Calculated properties

ScCu2Zn [Fm-3m]
functional: r²SCAN
wavelength at the reflectance minimum: 490 nm
reflectivity at the dip: 30 %

Ac4O2Se3F2 [P-3m1]
functional: r²SCAN
electron effective mass: 0.63 m₀